Calculated properties

formula  space group  system  method  result
(10-11)-oriented MgPd3Au3 surface  P63/m  7.6 Å thin film  DFT (r2SCAN)  surface energy 1.45 J/m²
Li3Ag2O4  C2/m  -  BEEF-vdW  formation energy -1.05 eV per atom